crystal  symmetry  case  theory  remark  result
tetragonal V<sub>10</sub>MnCuSi<sub>4</sub>  I-42m, tetragonal  pressurized to 5 GPa  GGA-PBEsol  -  near-Fermi-level density of states (DOS, window half-width ≈ 0.4 eV) 0.734 states/eV per atom
Ta2HfSiC4  P3m1  on the lattice of Ta2TiSiC4  r2SCAN meta-GGA  -  ⟨d<sub>NN</sub>⟩ 1.987 Å; avg. NN distance at the Hf site (4 neighbors) 2.106 Å
trigonal Cu<sub>4</sub>In<sub>3</sub>Sn<sub>3</sub>  P3m1, trigonal  using the Au<sub>4</sub>In<sub>3</sub>Sn<sub>3</sub> cell parameters  r2SCAN meta-GGA  -  ⟨d<sub>NN</sub>⟩ 2.740 Å; avg. NN distance at the Cu site (8 neighbors) 2.853 Å
rhombohedral GaBiTe<sub>2</sub>  R-3m, rhombohedral  -  GAM  -  average volume per atom 36.4 Å3/atom
cubic Cs<sub>2</sub>NaSbF<sub>6</sub>  Fm-3m, cubic  -  HSE06+BSE  -  binding energy of the lowest zero-momentum exciton 1.587 eV; E<sub>X</sub> (lowest bright state) 4.077 eV; energy at which optical absorption first reaches 10 per micrometre 3.888 eV; reflectivity at 589 nm 6.622 %; refractive index n (λ = 589 nm) 1.693
tetragonal MgLa<sub>2</sub>Cu<sub>3</sub>Al<sub>4</sub>  P-4m2, tetragonal  -2.4% (100) biaxial strain  GGA-PBEsol  -  near-Fermi-level density of states (DOS, window half-width ≈ 0.2 eV) 0.651 states/eV per atom; E<sub>strain</sub> 8.224 meV atom⁻¹; mean in-plane stress σ<sub>∥</sub> (positive = tensile) -3.333 GPa
PTeF3  Pmn21  at 8 GPa  HSE06+BSE  -  binding energy of the lowest zero-momentum exciton 0.776 eV
P  Fmmm  at 3 GPa  r2SCAN+D3(BJ)  doubtful: the k-mesh, or the interpolation on it, may be too coarse  ⟨d<sub>NN</sub>⟩ 2.269 Å; mean first-shell distance ⟨R⟩ for the P site 2.269 Å
rhombohedral Sb<sub>4</sub>MnSe<sub>8</sub>  R-3m, rhombohedral  -  GGA-PBEsol  -  density 6.020 g cm⁻³; ⟨d<sub>NN</sub>⟩ 2.692 Å; lattice parameter a 7.781 Å; cell length c 18.52 Å; avg. NN distance at the Sb site (6 neighbors) 2.824 Å
BeCd3Se2Te2  Pmm2  -  r2SCAN meta-GGA  -  θ<sub>D</sub> from the mean sound velocity 198.3 K
kotulskite (PdTe)  P6<sub>3</sub>/mmc, hexagonal  +0.75% shear, axes [1-100] and [0001]  SevenNet-0 (machine-learned potential)  -  lowest zone-center optical phonon frequency (negative if imaginary) 47.91 cm⁻¹
orthorhombic FeCu<sub>4</sub>CoAl<sub>6</sub>  Amm2, orthorhombic  -  PET-OMat-S (machine-learned potential)  -  average volume per atom 12.7 Å3/atom
cubic ordered VCoSi<sub>0.25</sub>Ge<sub>0.75</sub>  P-43m, cubic  -  r2SCAN meta-GGA  doubtful: it includes the strain energy of another functional's geometry  ΔE<sub>f</sub> -0.42 eV/atom
trigonal ordered ZrS<sub>0.2</sub>Se<sub>1.8</sub>  P3m1, trigonal  -  rVV10  -  theoretical band gap 0.29 eV
orthorhombic CaIrSn<sub>2</sub>  Cmcm, orthorhombic  -  r2SCAN meta-GGA  -  reflectivity at 589 nm 45.89 %; refractive index n (λ = 589 nm) 3.153; imaginary part of the refractive index at 589 nm 2.462; refractive index n (λ = 193 nm) 1.563; imaginary part of the refractive index at 193 nm 2.283
hexagonal ZrTaGaC  P-6m2, hexagonal  -  r2SCAN meta-GGA  -  theoretical band gap 0.00 eV